amorphous gallium zinc oxide with an atomic Ga:Zn ratio of 1:2, O atom (neighbours Ga at 1.91 Å (which has 4 O), Zn at 1.94 Å (4 O), Zn at 1.99 Å (3 O), Zn at 2.04 Å (4 O); 2.54 Å from the defect) at interstitial H (charge -1; as H on metal; nearest metals Zn at 1.7 Å, Zn at 1.7 Å, Zn at 2.6 Å, Ga at 2.7 Å and Zn at 2.7 Å)
functional: r²SCAN
remark: not checked against measurements; a learned potential made the glass; usually not the lowest form at this charge; without the cell's charged background, about 0.2 eV higher per unit of positive charge; with the core hole its sign may differ
ΔEB(O 1s, initial state) with respect to the pristine-film O average: -0.07 eV
initial-state O 1s core-level binding energy shift relative to the same atom in the defect-free structure: -0.52 eV

bixbyite In2O3 (Ia-3), C on O's site next to F on O's site, charge -1, C1 symmetry, atom: the defect's F, with 4 In and 2 O as neighbours
functional: r²SCAN
on-site IFC along the stiffest principal axis (rest of the lattice fixed): 9.88 eV/Å²
intermediate principal value of the onsite force-constant tensor Φii (all other atoms clamped): 5.85 eV/Å²
lowest eigenvalue of the single-atom Hessian (all other atoms frozen): 3.10 eV/Å²